Computed values

crystal & symmetry & case & theory & remark & result \\
\hline
titanium trialuminide (TiAl$_3$) & I4/mmm & - & WC & - & density of electronic states g(E) within roughly 0.4 eV on either side of the Fermi level 0.388 states/eV per atom \\
YCo$_2$In & Pmma & Al atom occupying an In lattice site, 1 of 8 replaced & HSE06 & - & density of electronic states g(E) within roughly 0.4 eV on either side of the Fermi level 0.317 states/eV per atom; electron spin polarization in an energy window around E$_F$ 28.78 %; total magnetic moment per cell 30.18 μ_B; largest single-site spin moment (m$_{max}$) 2.169 μ_B \\
Zr$_3$Ta$_5$C$_8$ & Cm & neutral Ta vacancy (site 4 of 5), 48-site supercell & r2SCAN+D3(BJ)-ATM+SOC & - & density of electronic states g(E) within roughly 0.4 eV on either side of the Fermi level 0.246 states/eV per atom \\
NiSbO$_2$ & C222$_1$ & neutral Sb vacancy, 32-site supercell & PBEsol & - & density of electronic states g(E) within roughly 0.4 eV on either side of the Fermi level 0.430 states/eV per atom; electron spin polarization in an energy window around E$_F$ -20.70 %; total magnetic moment per cell 10.29 μ_B; largest single-site spin moment (m$_{max}$) 1.245 μ_B \\
Mo$_3$IrPt$_2$ & P2/m & - & v2-sregTM & - & density of electronic states g(E) within roughly 0.4 eV on either side of the Fermi level 0.594 states/eV per atom \\
SnPtS$_3$Te & P3m1 & - & HSE06 & doubtful & density of electronic states g(E) within roughly 0.4 eV on either side of the Fermi level 0.176 states/eV per atom \\
TiAu$_9$ & C2/m & neutral Au vacancy (site 2 of 5), 30-site supercell & r2SCAN & - & density of electronic states g(E) within roughly 0.4 eV on either side of the Fermi level 0.438 states/eV per atom \\
YGa3 & R-3m & - & BEEF-vdW & - & density of electronic states g(E) within roughly 0.4 eV on either side of the Fermi level 0.322 states/eV per atom \\
TaAu$_5$ & Amm2 & Hf atom occupying a Ta lattice site, 1 of 6 replaced & HSE06 & - & density of electronic states g(E) within roughly 0.4 eV on either side of the Fermi level 0.393 states/eV per atom \\
Ti$_3$Pd$_4$ & R$\bar{3}$ & neutral Ti-on-Pd antisite (14-fold site), 28-site supercell & HSE06 & - & density of electronic states g(E) within roughly 0.4 eV on either side of the Fermi level 0.645 states/eV per atom \\
SrRuO3 & I4/mcm & In substituting for Sr, 1 in 8 & r2SCAN & - & density of electronic states g(E) within roughly 0.4 eV on either side of the Fermi level 0.327 states/eV per atom; electron spin polarization in an energy window around E$_F$ -83.92 %; total magnetic moment per cell 15.01 μ_B; largest single-site spin moment (m$_{max}$) 1.040 μ_B \\
Mg$_3$La$_4$ & Cmmm & Cd atom occupying a Mg lattice site, 1 of 12 replaced & LDA & - & density of electronic states g(E) within roughly 0.4 eV on either side of the Fermi level 1.339 states/eV per atom \\
ordered In$_{0.25}$Ga$_{0.5}$Al$_{0.25}$As & C2/m & neutral Cu interstitial, 32-site supercell & HSE06 & - & density of electronic states g(E) within roughly 0.4 eV on either side of the Fermi level 0.246 states/eV per atom \\
La$_2$ScPdO$_6$ & C2/m & neutral O vacancy (3-fold site), 30-site supercell & r2SCAN+rVV10 & doubtful: the average over energy may be far from the value at the Fermi level itself, and can even change the other way & density of electronic states g(E) within roughly 0.4 eV on either side of the Fermi level 0.178 states/eV per atom \\
CrPt6In & P4/mmm & Sn substituting for In, 1 in 4 & HSE06 & - & density of electronic states g(E) within roughly 0.4 eV on either side of the Fermi level 0.562 states/eV per atom; electron spin polarization in an energy window around E$_F$ 40.01 %; total magnetic moment per cell 7.994 μ_B; largest single-site spin moment (m$_{max}$) 3.206 μ_B \\
ZrTiSe3Te & Pm & neutral Se vacancy (site 3 of 6), 24-atom cell & rev-vdW-DF2 & - & density of electronic states g(E) within roughly 0.4 eV on either side of the Fermi level 0.554 states/eV per atom \\
Zr$_3$SSe$_4$Te & P3m1 & neutral Te vacancy, 36-site supercell & rev-vdW-DF2 & - & density of electronic states g(E) within roughly 0.4 eV on either side of the Fermi level 0.303 states/eV per atom \\
WTi$_2$O$_6$ & C222 & Nb atom occupying a W lattice site, 1 of 4 replaced & optB88-vdW & - & density of electronic states g(E) within roughly 0.4 eV on either side of the Fermi level 0.505 states/eV per atom; electron spin polarization in an energy window around E$_F$ 5.54 %; total magnetic moment per cell 3.649 μ_B; largest single-site spin moment (m$_{max}$) 0.534 μ_B \\
BaIr$_2$In$_9$ & P6/mmm & Ru atom occupying an Ir lattice site, 1 of 4 replaced & PBEsol & - & density of electronic states g(E) within roughly 0.4 eV on either side of the Fermi level 0.247 states/eV per atom \\
Y$_2$NiPdAs$_2$ & Pmc2$_1$ & - & BLYP & - & density of electronic states g(E) within roughly 0.4 eV on either side of the Fermi level 0.378 states/eV per atom \\
PtSi2 & Pnnm & - & r2SCAN-L & - & density of electronic states g(E) within roughly 0.4 eV on either side of the Fermi level 0.344 states/eV per atom \\
HfZr$_3$NbN$_5$ & I4mm & neutral Hf vacancy, 50-site supercell & HSE06 & doubtful: the cells may differ in a second way, such as a distortion that only some of them made, so their differences needn't come from the stated change & density of electronic states g(E) within roughly 0.4 eV on either side of the Fermi level 0.268 states/eV per atom \\
ordered Sr$_{0.7}$Ca$_{0.3}$ & P$\bar{1}$ & Ba atom occupying a Sr lattice site (site 2 of 4), 1 of 21 replaced & PBEsol & - & density of electronic states g(E) within roughly 0.4 eV on either side of the Fermi level 1.372 states/eV per atom \\
TiN & P-62m & - & PBEsol & - & density of electronic states g(E) within roughly 0.4 eV on either side of the Fermi level 0.673 states/eV per atom \\
IrZnIn$_2$ & P6$_3$/mmc & neutral Ne interstitial, 32-site supercell & r2SCAN & - & density of electronic states g(E) within roughly 0.4 eV on either side of the Fermi level 0.218 states/eV per atom \\
lacunar spinel Ti$_4$GaS$_8$ & - & Br atom occupying a S lattice site (3-fold site), Br doping level: 3.12% & r2SCAN & - & density of electronic states g(E) within roughly 0.4 eV on either side of the Fermi level 0.677 states/eV per atom \\
Ca$_3$Sn & P6$_3$/mmc & neutral Sn self-interstitial, 24-site supercell & r2SCAN & - & density of electronic states g(E) within roughly 0.4 eV on either side of the Fermi level 0.324 states/eV per atom \\
SrCu$_2$O$_3$ & Cmmm & Br atom occupying an O lattice site (6-fold site), 1 of 18 replaced & PBEsol & - & density of electronic states g(E) within roughly 0.4 eV on either side of the Fermi level 0.321 states/eV per atom \\
ordered Sr$_{0.5}$Ca$_{0.5}$IrSi & P4mm & neutral Ir-on-Si antisite (site 2 of 2), 24-site supercell & vdW-DF-cx & - & density of electronic states g(E) within roughly 0.4 eV on either side of the Fermi level 0.515 states/eV per atom \\
Mg$_5$Rh$_6$Cu & C2/m & Au atom occupying a Rh lattice site (next to 2 Cu, 6 Mg and 6 Rh), 1 of 12 replaced & HSE06 & - & density of electronic states g(E) within roughly 0.4 eV on either side of the Fermi level 0.424 states/eV per atom \\
Au$_7$AgIn$_6$Sn$_2$ & Pmm2 & Bi atom occupying a Sn lattice site (next to 2 Ag and 5 Au), 1 of 4 replaced & LDA & - & density of electronic states g(E) within roughly 0.4 eV on either side of the Fermi level 0.330 states/eV per atom \\
RuIr$_3$Si$_2$ & Pmc2$_1$ & - & HSE06 & - & density of electronic states g(E) within roughly 0.4 eV on either side of the Fermi level 0.316 states/eV per atom \\